Calculated properties

compound	space group	case	functional	remark	work function [eV]
HfCu₂(112̄0)	P6/mmm	film thickness 6.3 Å	HSE03	-	4.12
Co₂Hf₃Ge₄(010)	C2/m	film thickness 7.9 Å	r2SCAN	doubtful	4.40
Ir2Rh	P-3m1	(0001) surface, 6.6 Å film	HSE06	-	5.29
PtSn4-type IrSn₄(010)	-	film thickness 17.2 Å	r2SCAN+SOC	-	4.44
Ta₂NbWC₂(112̄0)	P3m1	film thickness 6.2 Å	vdW-DF3-opt2	-	4.02
Ti₃VC₂Sb₂(112̄0)	P3m1	film thickness 4.8 Å	HSE06	-	4.13
TaCo₆Si₆(101̄1)	P6/mmm	film thickness 7.3 Å	HSE06	-	5.11
ZrPtSi(101̄0)	P6̄2m	film thickness 9.5 Å	r2SCAN	-	4.46
NbCrN	P4/nmm	(110) surface, 8.5 Å film	PBEsol	-	3.85
SrAu₂Cu(101̄0)	R3̄m	film thickness 7.7 Å	PBEsol	-	3.60
Co₅GaAl₄(110)	P4/mmm	film thickness 8.0 Å	PBEsol	-	4.96
SrMgIn₃(100)	I4̄m2	film thickness 4.7 Å	HISS	doubtful	3.47
Mo₄Rh₅Zn(110)	P4/mmm	film thickness 3.9 Å	PBEsol	-	4.67
CaRuGa2	Pnma	(100) surface, 11.0 Å film	HSE06	doubtful	4.11
ScAgSn	P-6m2	(11-20) surface, 7.0 Å film	r2SCAN	-	4.24
Co₄CuGa₅(110)	P4/mmm	film thickness 6.0 Å	PBEsol	-	4.86
NbMoPd₄(110)	Pmmm	film thickness 4.5 Å	r2SCAN	-	4.70
L21 GdAu₂In(110)	-	film thickness 4.9 Å	PBEsol	-	3.89
PdSe	-	(11-20) film, about 11 Å thick	optB88-vdW	-	5.42
TiSnSSe₃	-	neutral Se vacancy (V_Se) (site 5 of 6) in a sheet, calculated in a cell of 36 atoms	r2SCAN	doubtful	5.61
Ba2As	Fm-3m	(110) surface, 10.9 Å film	vdW-DF2	-	1.19
Ag₃Te₂(001)	P4̄2₁m	film thickness 10.2 Å	r2SCAN+SOC	-	5.19
ScRh₆Ga₅(010)	Cmmm	film thickness 19.2 Å	LDA	-	5.23
Ta5Mo4Ni	P4/mmm	(101) surface, 9.4 Å film	vdW-DF2	-	3.32